{"compound": "As substituting for one Si atom in the top layer of the Co/Si-terminated CoSi₂(110) surface", "method": "rev-vdW-DF2", "As height above the topmost atoms of the clean surface [Å]": 0.30, "As displacement from the ideal lattice site [Å]": 0.38, "d_min(As–Co) [Å]": 2.42, "d_min(As–Si) [Å]": 2.54, "q_Bader(As) [e]": -0.20, "maximum host-atom displacement [Å]": 0.04}